Calculated properties

* one Ga atom on a free-standing 1H-NbS2 monolayer with a top-bottom S vacancy pair at the closest possible separation: rev-vdW-DF2 (remark: the same calculation in r2SCAN+rVV10 missed its lab check) −ΔE_ads at the most stable site, relative to the free atom 3.06 eV, energy of the transition state for crossing the sheet, with the free atom as zero -1.68 eV, energy relative to bulk Ga at its deepest site -0.40 eV, formation energy of the pass-through transition state, referenced to bulk Ga 0.99 eV, energy of the most strongly bound site measured from the adatom state on the pristine sheet 0.37 eV, relative energy of the pass-through transition state (zero: adatom on pristine sheet) 1.75 eV
* AlH(CH3) adsorbed on Al-terminated θ-CuAl2(001) precovered with 2.2 acac per nm², 1.83 nm² cell, acac: acetylacetonate: r2SCAN+rVV10//rev-vdW-DF2 (remark: the same calculation in rev-vdW-DF2 missed its lab check on clean surfaces; the surface itself rearranges; the layer has a lower arrangement that the search missed) E_f relative to Al(s) and CH4(g) -0.39 eV
* model 3 of the SiO2/Si(001) interface, O atom (bonded to 2 Si at 1.61 to 1.66 Å with an angle of 133°; 5.2 Å from the defect's centre; 1.6 Å into the amorphous SiO2 from the interface) at a regular Si-Si bond with added F (charge -1; 0.4 Å into the Si from the interface) in a stack: HSE06 ΔSCF (remark: atoms' shifts narrowly missed their lab check; one small model of the interface; the passivant doesn't stay bonded at the defect; the named bond stays whole, and another breaks) O 1s core-level shift with respect to the mean binding energy in the interior of a-SiO2 without the defect -1.43 eV
* β-gallium(III) oxide, point defect F_{O}, threefold (two octahedral Ga neighbors) O site, charge +1: PBEsol on-site force constant of F along the softest direction 3.5 eV/Å², on-site force constant of F along the intermediate principal axis 4.2 eV/Å², largest eigenvalue of the on-site force-constant matrix of F 10.8 eV/Å²
* (Zn, Nb)-codoped w-GaN with Zn on 8.33% and Nb on 4.17% of cation sites, stress-free, one quasi-random Ga42Zn4Nb2N48 cell: r2SCAN+rVV10 effective coordination number of nitrogen 4.0, mean bond length around N 1.951 angstrom
* the fcc Cu(111) / about 10 Å of melt-quenched Ti2ON / fcc Cu(111) junction, mean of 3 small samples, listed from the bottom up, close-packed rows parallel, the two leads aligned: r2SCAN + Landauer transport (remark: this method missed its lab check on sharp joins of pure metals; a learned potential made the glass) resistance-area product 4.43 fΩ m²
* gas-phase dissociative electron attachment e⁻ + BuPO3H2 → nBu⁻ + PO(OH)2, parent molecule: butylphosphonic acid: ωB97M-V//ωB97X-D3(BJ) (remark: not checked against measurements) thermochemical threshold at 0 K 3.98 eV
* OH⁻ formation from Si(O)H(OH) by gas-phase DEA with loss of neutral Si(O)H: PBE0-D3(BJ)//ωB97X-D3(BJ) (remark: not checked against measurements) thermochemical threshold at 0 K 3.65 eV
* gas-phase reaction AlBr2Cl → AlBr2 + Cl: rev-vdW-DF2//PBE0-D3(BJ) (remark: not checked against measurements) molar enthalpy of reaction at 298 K 453.4 kJ/mol
* 4H-silicon carbide (P6_3mc, no. 186), point defect Li_{C}, 4H polytype, quasi-cubic (k) C site, charge +3, Li relaxed off the site, like an interstitial beside a vacancy, no free-carrier scattering, 1e20 defects/cm³, averaged over directions: HSE06 (partly with r2SCAN force constants) + T-matrix and Boltzmann transport (remark: the same calculation in r2SCAN missed its lab check on dopants that give free carriers; the defect's scattering is probably a little low; from a small supercell, whose images affect the defect strongly) κL (300 K, defect IFC perturbation only) 173 W m-1 K-1
* tetragonal TiAlN2 (titanium aluminum nitride) (I4_1/amd, no. 141), point defect Co_{N}, an ordered alloy: RPBE on r2SCAN geometries (remark: not checked against measurements) solution energy of Co relative to bulk Co and N2 6.42 eV
* PSG with a cation fraction P/(P + Si) of 1/9 (model Si32P4O74), reaction P=O + NH3 → P(NH2)-OH of one molecule with one P=O bond, lowest found in a search over such bonds: r2SCAN+rVV10 (remark: this method missed its lab check on reaction energies; the glass is a bond-switching model) net reaction energy E_rxn (reference: molecule in vacuum and empty glass matrix, negative values favorable) -0.03 eV
* low-density amorphous InGaZnO4 (5.24 g/cm³), O atom (bonded to 2 In and 1 Ga; 3.67 Å from the defect) at an O vacancy holding one H (charge +1; as H on metal; the missing O was bonded to 1 Ga and 2 Zn; nearest metals Ga at 1.6 Å, Zn at 2.0 Å, Zn at 2.1 Å, Zn at 3.4 Å and Ga at 3.6 Å): r2SCAN (remark: not checked against measurements; a learned potential made the glass; without the cell's charged background, about 0.2 eV higher per unit of positive charge; with the core hole its sign may differ) initial-state O 1s core-level shift (CLS) from the mean O binding energy in the defect-free film -0.56 eV, initial-state contribution to the O 1s binding energy shift, referenced to the same atom with no defect present 0.06 eV
* gas-phase dissociation SiF2(NEtMe) → SiF(NEtMe) + F: PBE0-D3(BJ)//ωB97X-D3(BJ) (remark: not checked against measurements) bond dissociation energy (BDE) at 0 K 4.48 eV
* hexagonal Hf5GaSn3 intermetallic (P6_3/mcm, no. 193), r2SCAN structure: r2SCAN + spin-orbit coupling + Boltzmann transport with a constant mean free path (remark: the same calculation in r2SCAN missed its lab check; so anisotropic that a polycrystal's value can lie far from the mean) low-field ordinary Hall constant at 295 K for a field applied along the a direction (positive if hole-like) 0.818 ×10⁻¹⁰ m³/C, ordinary weak-field Hall coefficient at 295 K with the field along the c axis (negative for electron-like carriers) -2.34 ×10⁻¹⁰ m³/C, low-field ordinary Hall constant at 295 K, averaged over field directions (positive if hole-like) -0.235 ×10⁻¹⁰ m³/C
* gaseous Mo(NtBu)(NMe2)2⁻, doublet, anion of: (tert-butylimido)bis(dimethylamido)molybdenum: B2GP-PLYP-D3(BJ)//ωB97X-D3(BJ) electronic energy of the S = 3/2 state relative to the S = 1/2 state 0.51 eV
* the aqueous equilibrium [Ga(C2H7NO)(H2O)4]³⁺ + C2H7NO ⇌ [Ga(C2H7NO)(C2H8NO)(OH)(H2O)2]³⁺ + H2O, ligand, in any protonation state: ethanolamine: r2SCAN-D4/SMD//B3LYP-D4 with no outer waters (remark: the same calculation in ωB97M-V/SMD missed its lab check; the method's mean absolute error on like measurements is 8.8 log units) log10 of the association constant at 25 °C 10.0
* aqueous-phase Si–F bond scission by water, assisted by HF, in a Si(OSiH3)3–F cluster representing fluorinated SiO2, 3 further explicit waters, etchant at 1 mol/L, associative path: ωB97M-V/C-PCM//B3LYP-D4 (remark: this method missed its lab check) Gibbs energy of activation at 25 °C taken as the largest increase from the reactants or any preceding minimum 94.4 kJ/mol, base-10 logarithm of the per-bond Eyring rate in s⁻¹ at 25 °C and an etchant concentration of 1 mol L⁻¹ -3.7
* adsorbate-free Co (0001) facet, C atom (in C2H5; bonded to 3 H and C, and to Co of the surface) of reacted EtI (split into C2H5 (on Co) and I (on Co)), coverage 1.19 per nm²: RPBE ΔSCF on r2SCAN+rVV10 geometries (remark: its lab check passed, but had no case like this; other products may be lower) BE(C 1s) relative to the Fermi edge with single-line experimental calibration 284.72 eV
* a free-standing (111) film of 8 cation layers cut from monoclinic (P21/c) Hf0.5Zr0.5O2, Hf and Zr in alternate planes, with 4 × (O replaced by 2 F) on each face per 49 Å² cell: r2SCAN+rVV10 (remark: not checked against measurements) cation layer 7–8 spacing change vs. bulk (layer 1 on the higher-E_vac side) 2.9 %
* O-precovered Ru(0001) (0.25 ML, hcp hollows, 2×2 overlayer), reaction MeOH → OMe* + H* (dissociative adsorption), 1.01 nm² cell: transition-state theory on RPBE//r2SCAN+rVV10 (remark: r2SCAN+rVV10 missed its lab check on barriers) log10 of the reaction rate per free site in s⁻¹ from the gas at 1 Torr and 300 °C -2.5, log10 of the reaction rate per free site in s⁻¹ from the gas at 1 Torr and 400 °C -1.9, log₁₀ of the first-order rate constant for reaction from the adsorbed state, in s⁻¹, at 100 °C 4.4, log₁₀ of the first-order rate constant for reaction from the adsorbed state, in s⁻¹, at 200 °C 6.2, log₁₀ of the first-order rate constant for reaction from the adsorbed state, in s⁻¹, at 300 °C 7.4, log₁₀ of the first-order rate constant for reaction from the adsorbed state, in s⁻¹, at 400 °C 8.2
* beta-silicon nitride, point defect Sn_{Si}, charge -2, Sn relaxed off the site, like an interstitial beside a vacancy: PBEsol (remark: its small supercell probably lowers the symmetry) on-site force constant of Sn along the softest direction 11.3 eV/Å², on-site force constant of Sn along the intermediate principal axis 11.4 eV/Å², largest eigenvalue of the on-site force-constant matrix of Sn 22.2 eV/Å²
* freestanding (100)-oriented film of rocksalt MgO (Fm-3m, 8 cation layers thick), 2×2 cell, with 2 HF taken up on each face per 35 Å² cell: r2SCAN on r2SCAN+rVV10 geometries (remark: not checked against measurements; sensitive to the arrangement of H) magnitude of the vacuum-level offset between the two faces 0.00 eV
* gas-phase dissociative electron attachment e⁻ + PMe3 → PMe2 + CH3⁻: PBE0-D3(BJ)//ωB97X-D3(BJ) (remark: not checked against measurements) thermochemical threshold at 0 K 3.09 eV